DFT results

compound, symmetry, system, theory, remark, result
WSi2, I4/mmm, "C11b structure, in tension along [111], other stresses relaxed", r2SCAN meta-GGA, past the first instability in r2SCAN, lateral strain normal to both the tensile axis and [11̄0] at 19.7% elongation -2.2 %; lateral strain normal to both the tensile axis and [11̄0] at 20% elongation -2.2 %
amorphous Ga-Zn oxide (Ga:Zn = 2:1), -, "O atom (bonded to 2 Ga and 1 Zn; 3.78 Å from the defect) at interstitial H (charge -1; as a hydroxyl; nearest metals Ga at 2.5 Å, Zn at 2.5 Å, Zn at 2.5 Å, Zn at 2.6 Å and Ga at 2.7 Å)", r2SCAN meta-GGA, "not checked against measurements; a learned potential made the glass; metals trap two of the electrons; includes a lasting rearrangement of the glass; without the cell's charged background, about 0.2 eV higher per unit of positive charge; with the core hole its sign may differ", "initial-state O 1s core-level binding energy shift relative to the O average in the defect-free film 0.04 eV; O 1s BE shift (initial state only, same atom, defective minus pristine) -0.02 eV"
"layered hexagonal GaN alloyed with Gd (33.3% of the cation sublattice), flat layers imposed", -, "clamped to the wurtzite phase's (0001) plane at -1% biaxial strain, one quasi-random Ga32Gd16N48 cell", r2SCAN meta-GGA, not checked against measurements, unit-cell dimension a 3.379 Å; lattice constant c 5.678 Å
"amorphous multicomponent oxide with In, Ga and Zn cations in a mole ratio of 5:1:3", -, "O atom (bonded to 3 In and 1 Zn; 3.04 Å from the defect) at an O vacancy with one H 2.4 Å away (charge -1; as H on metal; the missing O was bonded to 2 In, 1 Ga and 1 Zn; the metals nearest to the vacant site are In at 1.5 Å, In at 1.8 Å, Zn at 2.6 Å, Ga at 2.9 Å and Zn at 3.7 Å)", r2SCAN meta-GGA, "such values missed their lab check; a learned potential made the glass; it may ionize in a larger cell; metals trap two of the electrons, and in HSE06 such forms are almost never as stable as charge +1", ¹⁷O quadrupole coupling constant (C_Q) -1.52 MHz; asymmetry parameter of the nuclear quadrupole interaction 0.80
cubic diamond (C), -, "defect pair of substitutional Be and substitutional Be (Be_C–Be_C), charge 0, spin 1, about C3v symmetry, nucleus: C with 4 C at 1.54 to 1.55 Å, 2.46 Å from the atom with the most spin, mean of 3 alike", HSE06 hybrid DFT, -, A_iso(¹³C) 5.81 MHz; axial component b of the carbon-13 hyperfine tensor (A∥ = a + 2b) 1.74 MHz; integrated spin magnetization in the atom's Voronoi volume 0.023 electrons; s-orbital spin population in the atom's PAW sphere 0.002 electrons; atomic p spin population ρp (PAW sphere) 0.017 electrons
zinc-blende CdTe, F-43m, "Sb on Cd's site, net spin 0 μB at charge +1 and 1 μB at charge 0", HSE06 hybrid DFT, -, mass-weighted lattice relaxation ΔQ between the +1 and 0 charge states 10.40 amu^½ Å; maximum displacement of any atom between the q = +1 and q = 0 geometries 0.76 Å
reaction Al(N(CH₃)₂)2* + ZrF₄* → Al(N(CH₃)₂)2F* + ZrF₃* on Al-terminated D023-ZrAl₃(110), -, -, optB88-vdW//rev-vdW-DF2, this method puts whole depositions too far uphill, "energy change of the surface reaction, each species adsorbed on its own 0.37 eV"
Co(CO)3(NO) adsorbed on Si-terminated CoSi2(111) precovered with 8.1 Cl per nm², -, 1.12 nm² cell, rev-vdW-DF2, this method missed its lab check on clean surfaces; the surface itself rearranges, "energy of adsorption (negative = exothermic) -0.29 eV; E_ads − E_ads(clean surface), positive if weaker 0.10 eV"